{"compound": "orthorhombic Rh4PtGa", "space_group": "Cmmm", "method": "r2SCAN", "Rh 4d electron count per atom (filled states)": 8.2, "occupied Rh 4d band center relative to the Fermi level [eV]": -2.85, "Pt 5d electron count per atom (filled states)": 8.8, "occupied Pt 5d band center relative to the Fermi level [eV]": -3.74, "Ga 4s electron count per atom (filled states)": 1.1, "occupied Ga 4s band center relative to the Fermi level [eV]": -7.43}
{"compound": "orthorhombic Ti3MoAl", "space_group": "Cmcm", "method": "r2SCAN", "Ti 3d electron count per atom (filled states)": 2.9, "occupied Ti 3d band center relative to the Fermi level [eV]": -1.33, "Mo 4d electron count per atom (filled states)": 5.6, "occupied Mo 4d band center relative to the Fermi level [eV]": -1.68, "Al 3p electron count per atom (filled states)": 2.6, "occupied Al 3p band center relative to the Fermi level [eV]": -2.50}
{"compound": "hexagonal Ba3Sr3Sb4As2", "space_group": "P-62m", "method": "r2SCAN+rVV10", "Ba 5p electron count per atom (filled states)": 6.0, "band center ε_5p − E_VBM of occupied Ba states [eV]": -13.37, "Sb 5s electron count per atom (filled states)": 1.8, "band center ε_5s − E_VBM of occupied Sb states [eV]": -8.42, "Sb 5p electron count per atom (filled states)": 4.4, "band center ε_5p − E_VBM of occupied Sb states [eV]": -1.53}
{"compound": "Ca2Pt4GeSb3", "space_group": "P-4m2", "method": "r2SCAN", "Sb 5s electron count per atom (filled states)": 1.6, "occupied Sb 5s band center relative to the Fermi level [eV]": -10.27, "Sb 5p electron count per atom (filled states)": 3.6, "occupied Sb 5p band center relative to the Fermi level [eV]": -4.13}
{"compound": "tetragonal CaRhSi3", "space_group": "I4mm", "method": "r2SCAN", "Rh 4d electron count per atom (filled states)": 8.5, "occupied Rh 4d band center relative to the Fermi level [eV]": -3.40, "Si 3p electron count per atom (filled states)": 2.9, "occupied Si 3p band center relative to the Fermi level [eV]": -3.81}
{"compound": "hexagonal Ti4C3As", "space_group": "P63/mmc", "method": "r2SCAN", "Ti 3d electron count per atom (filled states)": 2.8, "occupied Ti 3d band center relative to the Fermi level [eV]": -3.10, "C 2p electron count per atom (filled states)": 3.4, "occupied C 2p band center relative to the Fermi level [eV]": -3.36, "As 4s electron count per atom (filled states)": 1.6, "occupied As 4s band center relative to the Fermi level [eV]": -11.51}
{"compound": "orthorhombic Tb3Au5Zn", "space_group": "Cmcm", "method": "r2SCAN", "Tb 5d electron count per atom (filled states)": 2.3, "occupied Tb 5d band center relative to the Fermi level [eV]": -2.80, "Au 5d electron count per atom (filled states)": 9.6, "occupied Au 5d band center relative to the Fermi level [eV]": -5.02, "Zn 3d electron count per atom (filled states)": 10, "occupied Zn 3d band center relative to the Fermi level [eV]": -7.61}
{"compound": "orthorhombic Ti6IrC4", "space_group": "Cmcm", "method": "r2SCAN", "Ti 3d electron count per atom (filled states)": 2.8, "occupied Ti 3d band center relative to the Fermi level [eV]": -2.56, "Ir 5d electron count per atom (filled states)": 8.0, "occupied Ir 5d band center relative to the Fermi level [eV]": -3.26, "C 2p electron count per atom (filled states)": 3.4, "occupied C 2p band center relative to the Fermi level [eV]": -3.06}